First-principles data

amorphous SiO2 with 4.1 OH per nm², F atom (bonded to B; accepting 2 H bonds from O) of intact adsorbed BF3, coverage 0.69 per nm²
functional: HSE06 ΔSCF on r2SCAN+rVV10 geometries
remark: not checked against measurements; one small patch, and a learned potential made the glass; the surface is metastable, as it has a lower form; at best metastable, as a reacted form is lower
EB(F 1s) − EB(F 1s, F bonded to B in BF3 gas): -2.44 eV